Simulation summary

brownmillerite Ca$_{2}$Al$_{2}$O$_{5}$, (310) surface plane by r2SCAN (remark: may be polar) => surface energy 1.64 J/m²
tetragonal magnesium sulfide MgS (space group P4/m, #83) by r2SCANh => theoretical band gap 2.50 eV
rhombohedral Ge1 Si4 (space group R3m, #160) by HSE06+D3 => magnetic moment 0.00 μB per atom
tetragonal Cu1 P2 Si1 (space group I$\bar{4}$2d, #122) by r2SCAN => magnetic moment 0.00 μB per atom
monoclinic Cu16 Nb6 O48 Ta9 W1 (space group C2, #5) by r2SCAN => bulk modulus 61 GPa
YScO3 (space group Pnma) by HSE06 => theoretical least direct gap 6.37 eV, theoretical band gap with spin-orbit coupling 6.37 eV, density 4.95 g/cm³, energy above competing phases 30 meV/atom; vs measured: density 4.931 g/cm³ (perovskite, from unit-cell volume); YScO3 (amorphous): band gap 6.0 eV (film)
Na2La2Ti3O10 (space group I4/mmm) by r2SCAN => density 4.94 g/cm³, energy above competing phases 6 meV/atom, cohesive energy 6.38 eV/atom
hexagonal Fe3 Mn3 Nb2 Si2 Zr2 (space group P$\bar{6}$m2, #187), (0001) surface plane by r2SCAN => surface energy 2.09 J/m²